Calculated properties

According to OFR2, Ag1 Cu1 Fr1 Po2 (I-4m2) has a V/N of 32.2 Å³/atom.